| compound | symmetry | case | theory | Bader charge on Mg for defect charge state q = +2 [e] |
|---|---|---|---|---|
| BiSbTe$_{3}$ | P2/m | Mg$_\text{i}$ center, alloy with ordered site occupancies | r2SCAN+rVV10 | 1.62 |